First-principles data

According to r2SCAN+rVV10, the reaction Ta-N + HBr → Ta-Br + H-N of one molecule with one Ta-N bond in amorphous phase of Ta3N5 (single 2.06 Å bond picked for low TS energy, attacked Ta 6-fold coordinated by N, leaving N 3-fold coordinated by Ta with its other bonds at 103° and 119° to this one) (remark: a learned potential made the glass; other bonds change too; the molecule falls apart with no barrier; the attacked bond doesn't fully break) has a ZPE correction to the reaction energy (from the gas-phase molecule and pristine glass) of 0.17 eV.